Calculated properties

The reaction P (adatom) + As (top layer) → P (top layer) + As (adatom) (incorporation of an adatom) on clean InAs(110) (1.57 nm² cell) was studied in r2SCAN+rVV10, where its Bader charge of P as an adatom equals -0.46 e and its net Bader charge of the top-layer P atom equals -0.81 e. Within r2SCAN, oxygen-site phosphorus in dysprosium(III) oxide (Dy2O3) (#206) is found to have a Q_Bader(P), q = +7 of 3.86 e. Within r2SCAN+rVV10, a neutral P atom on C's site in clean diamond (001) 2x1 (slab model with a 1.01 nm² lateral cell) (remark: a carrier lies partly on the slab's underside; includes a rearrangement of the surface; its electronic state is in doubt; the reference's carrier lies at the surface, so it depends on that one's depth) is found to have a Bader charge of the P atom (in the third atomic layer (under a dimer row)) of 3.19 e.